DFT results

barium zinc germanide (BaZnGe) [P63/mmc] / HSE06+SOC / Seebeck tensor component Saa at 600 K without doping 6 μV K⁻¹
Bi1 Sb1 Te3 [R3m] / r2SCAN+SOC (remark: The undoped crystal's own electrons and holes change the coefficient by 10 μV/K or more up to 10¹⁹ per cm³ at 300 K, up to 10²⁰ at 600 K and up to 10²⁰ at 900 K, and the second set's often at heavier doping and lower temperature too. Those values hang on the gap, and on giving electrons and holes the same relaxation time. r2SCAN usually makes a gap too narrow. HSE06 gives these bands a gap of 0.06 eV) / Seebeck tensor component Saa at 300 K without doping 1 μV K⁻¹ / Seebeck tensor component Saa at 600 K without doping 4 μV K⁻¹ / Seebeck tensor component Saa at 900 K without doping 0 μV K⁻¹
As2SeS2 [P21/c] / HSE06+SOC / intrinsic Seebeck coefficient along the second most conductive axis at 900 K -95 μV K⁻¹ / Seebeck coefficient S of the undoped material at 900 K along the principal axis of lowest conductivity -5 μV K⁻¹
CaBi2Se4 [R-3m] / r2SCAN+SOC (remark: The undoped crystal's own electrons and holes change the coefficient by 10 μV/K or more up to 10¹⁸ per cm³ at 600 K and up to 10¹⁹ at 900 K, and the second set's often at heavier doping and lower temperature too. Those values, of which some even have their sign reversed, hang on the gap, and on giving electrons and holes the same relaxation time. r2SCAN usually makes a gap too narrow. HSE06 gives these bands a gap of 0.58 eV) / Seebeck tensor component Scc at 900 K without doping -59 μV K⁻¹
intermetallic BaCaSn [Pnma] / r2SCAN+SOC (remark: The undoped crystal's own electrons and holes change the coefficient by 10 μV/K or more up to 10¹⁹ per cm³ at 600 K and up to 10²⁰ at 900 K, and the second set's often at heavier doping and lower temperature too. Those values, of which some even have their sign reversed, hang on the gap, and on giving electrons and holes the same relaxation time. r2SCAN usually makes a gap too narrow. HSE06 gives these bands a gap of 0.57 eV) / Seebeck tensor component Saa at 900 K without doping -12 μV K⁻¹
As1 Te1 Y1 [Pnma] / r2SCAN+SOC (remark: The undoped crystal's own electrons and holes change the coefficient by 10 μV/K or more up to 10²¹ per cm³ at 300 K, up to 10²¹ at 600 K and up to 10²¹ at 900 K, and the second set's often at heavier doping and lower temperature too. Those values, of which some even have their sign reversed, hang on the overlap, and on giving electrons and holes the same relaxation time. r2SCAN can close a real gap. HSE06 gives these bands no gap) / Seebeck tensor component Scc at 300 K without doping 1 μV K⁻¹ / Seebeck tensor component Scc at 600 K without doping -9 μV K⁻¹ / Seebeck tensor component Scc at 900 K without doping -23 μV K⁻¹
BiSb3Te6 [R3m] / HSE06+SOC / Seebeck tensor component Saa at 900 K without doping 25 μV K⁻¹ / Seebeck tensor component Scc at 300 K without doping 364 μV K⁻¹ / Seebeck tensor component Scc at 600 K without doping 292 μV K⁻¹ / Seebeck tensor component Scc at 900 K without doping 238 μV K⁻¹
Ge4 S1 Se3 [P-1] / HSE06+SOC / S (undoped, 600 K) -635 μV K⁻¹